First-principles data

amorphous In-Ga-Zn-O (In:Ga:Zn = 2:3:1), O atom (bonded to 2 Ga and 1 Zn; 1.96 Å from the defect) at interstitial H (charge +1; as a hydroxyl; nearest metals Ga at 2.4 Å, Ga at 2.7 Å, In at 2.7 Å, Zn at 2.8 Å and Ga at 2.9 Å)
functional: r²SCAN
remark: not checked against measurements; a learned potential made the glass; without the cell's charged background, about 0.2 eV higher per unit of positive charge; with the core hole its sign may differ
initial-state O 1s binding-energy shift (relative to its element's mean in the defect-free film): -0.06 eV
initial-state O 1s binding-energy shift (relative to the same atom without the defect): 0.29 eV

amorphous ternary oxide containing indium and zinc in a mole ratio of 1 to 5, O atom (bonded to 1 In and 2 Zn; 3.73 Å from the defect) at an O vacancy (charge 0; the missing O was bonded to 4 Zn; nearest metals Zn at 1.4 Å, Zn at 1.7 Å, Zn at 2.1 Å, Zn at 2.5 Å and Zn at 3.6 Å)
functional: r²SCAN
remark: not checked against measurements; a learned potential made the glass; with the core hole its sign may differ
initial-state O 1s binding-energy shift (relative to its element's mean in the defect-free film): -0.02 eV
initial-state O 1s binding-energy shift (relative to the same atom without the defect): 0.21 eV

a-InGaZnO4 at a low density of 4.75 g/cm³, O atom (bonded to 1 In and 2 Ga; 2.92 Å from the defect) at interstitial H (charge -1; as H on metal; nearest metals Ga at 1.5 Å, In at 3.0 Å, Ga at 3.2 Å, Ga at 3.4 Å and Ga at 3.5 Å)
functional: r²SCAN
remark: not checked against measurements; a learned potential made the glass; usually not the lowest form at this charge; without the cell's charged background, about 0.2 eV higher per unit of positive charge; with the core hole its sign may differ
initial-state O 1s binding-energy shift (relative to its element's mean in the defect-free film): 0.12 eV
initial-state O 1s binding-energy shift (relative to the same atom without the defect): -0.06 eV

amorphous In-Ga-Zn-O (In:Ga:Zn = 1:3:6), O atom (bonded to 1 In, 1 Ga and 2 Zn; 3.00 Å from the defect) at an O vacancy (charge 0; the missing O was bonded to 1 In, 2 Ga and 1 Zn; nearest metals Ga at 1.6 Å, Ga at 1.7 Å, Zn at 1.8 Å, In at 2.8 Å and Ga at 3.2 Å)
functional: r²SCAN
remark: not checked against measurements; a learned potential made the glass; with the core hole its sign may differ
initial-state O 1s binding-energy shift (relative to its element's mean in the defect-free film): 0.70 eV
initial-state O 1s binding-energy shift (relative to the same atom without the defect): -0.06 eV